Simulation summary

We ran ωB97M-V//r²SCAN+rVV10 on H2S adsorbed on α-quartz SiO2(10-10) with 7.6 vicinal silanols per nm² (undissociated, 0.76 molecules/nm²) (remark: the same calculation in r2SCAN+rVV10 missed its lab check) and found that its adsorption energy (negative if bound) is -0.35 eV. When SiMe4 adsorbed on Si(110), with one H on each top Si atom (coverage 0.80 per nm², intact) is calculated with HSE06-D3//r²SCAN+rVV10 (remark: not checked against measurements), the adsorption energy (negative if bound) is -0.37 eV.